Calculated properties

Hartree-Fock predicts that CdMg₄O₅ (I4̄) has an E_onset (α = 10 μm⁻¹) of 12.30 eV, a 589 nm reflectivity of 3.243 %, a RI at 589 nm of 1.439, an extinction coefficient k at 589 nm of 0.000, a RI at 193 nm of 1.483 and an extinction coefficient k at 193 nm of 0.000.